At the DFT (r2SCAN) level, a Ga atom (bonded to 5 O; 3.63 Å from the defect) at an O vacancy holding one H (charge +1; as H on metal; the missing O was bonded to 1 Ga and 2 Zn; nearest metals Ga at 1.7 Å, Zn at 1.9 Å, Zn at 3.3 Å, Zn at 3.3 Å and Ga at 3.3 Å) in amorphous Ga-Zn oxide (Ga:Zn = 1:2) (remark: not checked against measurements; a learned potential made the glass; without the cell's charged background, about 0.2 eV higher per unit of positive charge; with the core hole its sign may differ) shows an initial-state Ga 1s binding-energy shift (relative to its element's mean in the defect-free film) of 0.06 eV and an initial-state Ga 1s binding-energy shift (relative to the same atom without the defect) of 0.09 eV. At the hybrid DFT (HSE06) level, Pd replacing Zn (Pd(Zn)) in MgZnSe2 (space group #115) (ordered phase of the alloy) shows a zero phonon line (hole capture at charge -1) of 1.55 eV, a relaxation energy (hole capture at charge -1) of 0.34 eV, a mean phonon energy (hole capture at charge -1) of 27 meV, a lower bound on the Huang Rhys factor (hole capture at charge -1) of 12.4, a classical barrier to nonradiative capture (hole capture at charge -1) of 1.09 eV and an emission peak if radiative (hole capture at charge -1) of 1.22 eV. At the HSE06+rVV10 on r2SCAN+rVV10 geometries level, a single In atom on free-standing 1L 1H-MoS2 with one S vacancy in the upper face at ε = +6% (biaxial tension) (remark: the same calculation in r2SCAN+rVV10 missed its lab check) shows a binding energy (at its deepest site, against the free atom, positive if bound) of 3.09 eV, an energy relative to the free atom (at the transition state for passing through) of -0.54 eV, an energy relative to an adatom on the pristine sheet (at its deepest site) of -0.52 eV and an energy relative to an adatom on the pristine sheet (at the transition state for passing through) of 2.03 eV. According to HISS, Pt replacing Al (Pt(Al)) in alpha-Al2O3 (spin state with total moment 0 μB for defect charge +1 and 1 μB for defect charge 0) (remark: this method missed its lab check) has a transition level above valence band (+1/0) of 4.62 eV and a transition level below conduction band (+1/0) of 4.83 eV. According to CCSD(T)//ωB97X-D3(BJ), the gas-phase dissociation AsH(NEtMe)2 → AsH(NEtMe) + NEtMe (remark: not checked against measurements) has a bond dissociation energy at 0 K of 2.36 eV. According to optB88-vdW//rev-vdW-DF2, the reaction TiCl4* → TiCl3* + Cl* on Al-terminated Al3Ti(110) precovered with 17.9 Ti per nm² (1.4 nm² cell) (remark: the same calculation in rev-vdW-DF2 missed its lab check on clean surfaces' barriers; the surface itself rearranges) has an energy of the transition state relative to the gas-phase reactant of -6.65 eV and an energy of the transition state less that on the clean surface, both relative to the gas of -4.82 eV. At the RPBE level, a near-interface As dangling bond back-bonded to one Al, one Ga and one In in Al2O3/As-terminated In0.5Ga0.5As(001) (1.1 Å into the In0.5Ga0.5As from interface 1, the upper As-terminated (001) face of In0.5Ga0.5As against Al2O3, total charge 0, reaction: As-H + H′2 → As-H′ + HH′) (remark: one path at one site in one model; an end point may not be fully relaxed; more than one step, with one saddle converged; the path dips below its end; not checked against measurements) shows a reverse barrier of 0.57 eV. According to rev-vdW-DF2, SiH3 adsorbed on Si-terminated tetragonal WSi2(112) precovered with 8.0 Cl per nm² (1.24 nm² cell) (remark: the surface itself rearranges; the layer has a lower arrangement that the search missed; may include a further rebuilding of the surface) has a shortest bond from adsorbate Si to surface Si of 2.52 Å, a shortest bond from adsorbate Si to surface W of 2.59 Å, a shortest bond from adsorbate H to surface Si of 1.75 Å and a longest Si-H bond length within the adsorbate of 1.64 Å. At the HSE06-D3(BJ)//r2SCAN+rVV10 level, the reaction O-BEt2* + NH3 → O-BEt(NH2)* + C2H6 (co-reactant's ligand exchange; following O-H* + BEt3 → O-BEt2* + C2H6; the grafted B is bonded to one O of the surface) on (101) surface of α-cristobalite SiO2 with 4.9 Q³ silanols per nm² (A_cell = 1.63 nm²) shows a calculated gap of the thin slab with its surface states (before the step) of 6.27 eV, a highest occupied level of the slab (before the step, relative to vacuum) of -7.50 eV, a lowest unoccupied level of the slab (before the step, relative to vacuum) of -1.24 eV, a calculated gap of the thin slab with its surface states (at the transition state) of 6.17 eV, a calculated gap of the thin slab with its surface states (after the step, with any gaseous product gone) of 6.65 eV and a highest occupied level of the slab (after the step, with any gaseous product gone, relative to vacuum) of -7.82 eV. According to r2SCAN+rVV10, a neutral Pb atom on Si's site in clean Si(001)-2x1, Ge top layer (in-plane supercell area 2.36 nm²) has a mean length of the Pb atom's bonds to the host (in the ninth atomic layer) of 2.57 Å. According to HSE06 on r2SCAN geometries, a Ga atom (bonded to 4 O; 3.79 Å from the defect) at an O vacancy holding one H (charge +1; as H on metal; the missing O was bonded to 1 Ga and 3 Zn; nearest metals Ga at 1.7 Å, Zn at 2.0 Å, Zn at 2.3 Å, Zn at 2.4 Å and Zn at 3.4 Å) in a-Ga-Zn-O (cation ratio Ga:Zn = 1:5) (remark: such values missed their lab check; a learned potential made the glass) has a quadrupole coupling C_Q of ⁷¹Ga of 16.2 MHz. According to DFT (r2SCAN), a Zn atom (bonded to 5 O; to 4 O without the defect; 2.54 Å from the defect) at an O vacancy holding two H (charge +2; as one H on metal and a hydroxyl; the missing O was bonded to 2 Ga and 1 Zn; nearest metals Ga at 1.9 Å, Ga at 1.9 Å, Ga at 3.5 Å, Zn at 3.8 Å and Ga at 3.8 Å) in a-Ga-Zn-O (cation ratio Ga:Zn = 1:1) (remark: such values missed their lab check; a learned potential made the glass; includes a lasting rearrangement of the glass) has a quadrupole coupling C_Q of ⁶⁷Zn of 20.8 MHz and a field-gradient asymmetry η of 0.21. According to r2SCAN ΔSCF, Nb replacing Mo next to a S vacancy (Nb(Mo)–V(S)) in molybdenite (MoS2) (space group #194) (2H polytype, at the measured lattice, charge -1, atom: Mo with 5 S at 2.37 to 2.40 Å, 2.4 Å from the defect) (remark: such values missed their lab check, which had only other elements) has a core-level Mo 3d binding-energy shift (relative to the perfect crystal) of -0.69 eV, an initial-state part of the Mo 3d shift (relative to the perfect crystal) of -0.60 eV and a final-state (screening) part of the Mo 3d shift (relative to the perfect crystal) of -0.09 eV. According to RPBE//r2SCAN+rVV10, initially bare tetragonal SrTiO3(001), SrO-ended, after replacing 5.0 O per nm² by S (1.21 nm² cell) has a shift of the vacuum level from the unmodified surface (against the potential deep in the slab) of 2.69 eV. According to BEEF-vdW on rescaled rev-vdW-DF2 geometries, Ir replacing one Si atom at a depth of 0.6 Å in Ni-terminated δ-Ni2Si(100) (axes chosen so that b < a < c) (remark: the same calculation in rev-vdW-DF2 missed its lab check on pure metals) has a segregation energy (from the like site 3.5 Å deep, negative if this site is favored) of -0.42 eV. According to rev-vdW-DF2, the reaction Rh(C2H4)2(Cp)* → Rh(cyclo[CCHCHCHCH])(C2H4)2* + H* on Rh(211) precovered with 7.9 O per nm² (slab cell with a surface area of 1.78 nm²) (remark: this method missed its lab check on clean surfaces' barriers; the layer rearranges into a higher form than its reference, and a lower one may exist; an adsorbate's ring lies on the surface, and has nearly left its metal; an adsorbed state may be short-lived; the barrier may be too high, as the path starts above the reactants' lowest state) has an activation barrier from the adsorbed reactant of 1.03 eV. According to DFT (r2SCAN), Ge at a substitutional site next to O at a substitutional site (Ge(C)–O(C)) in C (space group #227) (charge -2, Cs symmetry, local vibrational mode: the only one found about its light atoms, mainly a stretch of C-O) has a harmonic wavenumber of 1698 cm-1, a harmonic wavenumber (¹⁸O in place of ¹⁶O at the defect's O) of 1652 cm-1 and a harmonic wavenumber (¹³C in place of ¹²C at a C 1.26 Å from the defect's O) of 1668 cm-1. According to DFT-LDA, wurtzite AlN with Ga on 8.33% of the cation sites and Y on 8.33% of the cation sites (stress-free, one quasi-random Al40Ga4Y4N48 cell, uniform polarization reversal through the layered hexagonal structure) (remark: the same calculation in r2SCAN+rVV10 missed its lab check; real films switch at far lower fields) has an intrinsic coercive field from the path's steepest slope (forward) of 27.5 MV/cm and an intrinsic coercive field from the path's steepest slope (backward) of 27.5 MV/cm. According to ωB97X-D3(BJ), MoF6 + CH3SH → Mo(CH3S)F5 + HF (gas-phase protonolysis) has a reaction entropy at 298 K and 1 bar of -7.2 J/(mol K) and a zero-point contribution to the reaction enthalpy of 0.6 kJ/mol. At the CCSD(T)//ωB97X-D3(BJ) level, gaseous TaO(OH) (name: hydroxooxotantalum) (remark: not checked against measurements; lacks much of the ion's spin-orbit lowering) shows an adiabatic electron affinity of 1.20 eV. At the DFT (r2SCAN) level, an added Ni atom in Pd2Si (space group #189) (in a Pd site, the original Pd pushed off it) shows a Bader charge of Ni of -0.15 e, a magnetic moment of Ni of 0 μB, a relaxation volume of 13.1 Å³, a shortest Ni-Si distance of 2.30 Å and a shortest Ni-Pd distance of 2.63 Å. At the r2SCAN+rVV10 on rev-vdW-DF2 geometries level, an ordered monolayer of the carboxylic acid C3H6O2 (R-COOH → RCOO* + ½ H2, R = ethyl) on clean NiAl(110) surface (surface density 4.33 molecules per nm², 1 in each cell) (remark: not checked against measurements) shows a reaction energy per molecule (from the uncoated surface and the gas, negative if favourable) of -1.61 eV and a work function of the uncoated surface of 4.90 eV. At the DFT (r2SCAN) level, an O atom (bonded to 1 Ga and 2 Zn; 2.52 Å from the defect) at interstitial H (charge -1; as a hydroxyl; nearest metals Ga at 2.3 Å, Zn at 2.3 Å, Zn at 2.6 Å, Zn at 2.7 Å and Zn at 2.8 Å) in amorphous phase of In-Ga-Zn-O with 1:3:6 cation stoichiometry (remark: not checked against measurements; a learned potential made the glass; metals trap two of the electrons, and in HSE06 such forms are almost never as stable as charge +1; without the cell's charged background, about 0.2 eV higher per unit of positive charge; with the core hole its sign may differ) shows an initial-state O 1s binding-energy shift (relative to its element's mean in the defect-free film) of -0.11 eV and an initial-state O 1s binding-energy shift (relative to the same atom without the defect) of -0.14 eV. According to DFT (r2SCAN), a Hf vacancy (V(Hf)) in HfZrO4 (space group #7) (spin state with total moment 0 μB for defect charge 0 and 1 μB for defect charge -1) (remark: the same atoms are lower as another defect; a lower electronic state was found; such values missed their lab check) has a relaxation energy (charge 0, from the geometry of charge -1) of 1.40 eV and a relaxation energy (charge -1, from the geometry of charge 0) of 3.69 eV.